Computed values

Q: What does HSE12 give for the (11-20) surface plane of CaRbCO3F (P-6m2) (10.2 Å thin film)?
A: The CBM depth below vacuum is 1.11 eV.

Task: estimate the HSE06 result for the (110) surface of LaOH (F-43m) (9.9 Å film).
Answer: CBM depth below vacuum 0.81 eV